First-principles data

Formula	Symmetry	measured	Theory	Formation energy [eV atom⁻¹]
Nb2RaFr2O7	No. 12	-	DFT (r2SCAN)	-2.7
TcNbSi	No. 189	-	DFT (r2SCAN)	-0.7
PtRhMnHf	No. 119	-	DFT (r2SCAN)	-0.9
Sn4ZnCu3Sr2	No. 115	-	DFT (r2SCAN)	-0.4
Zn2Au2La	No. 139	-	DFT (r2SCAN)	-0.6
RhNiCo4	No. 2	-	DFT (r2SCAN)	0.0
TiGaBa2Se5	No. 36	-	r2SCAN+rVV10	-1.7
Rb2TiI6O18	No. 148	-	DFT (r2SCAN)	-0.9
Hf2Pm2O7	No. 227	-	DFT (r2SCAN)	-3.8
U2LaNa3Se6	No. 12	-	r2SCAN+rVV10	-1.7
CoK2O2	No. 14	-	r2SCAN+U	-1.4
AcCsGeO4	No. 11	-	DFT (r2SCAN)	-2.6
PtGaO2	R-3m	-	DFT (r2SCAN)	-1.4
Rh3S4	No. 227	Rh3S4 (C2/m): formation enthalpy -357.7 kJ/mol (298 K)	DFT (r2SCAN)	-0.5
NiP4O12	No. 2	-	r2SCAN+U	-2.0
Ga2Pd2Ba	No. 15	-	DFT (r2SCAN)	-0.7
SrAg6Al6	Immm	-	DFT (r2SCAN)	-0.1
V6O11F	Pm	-	r2SCAN+U	-2.5
InSiSe3	No. 12	-	r2SCAN+rVV10	-0.5
IrRhZr4	No. 97	-	DFT (r2SCAN)	-0.7
Sn2Ti4N	No. 139	-	DFT (r2SCAN)	-0.8
Na6CdSi2	C2/m	-	DFT (r2SCAN)	0.0
MnZnMg6O8	No. 123	-	r2SCAN+U	-2.7
W2MnLa2Ra2O12	No. 166	-	r2SCAN+U	-2.9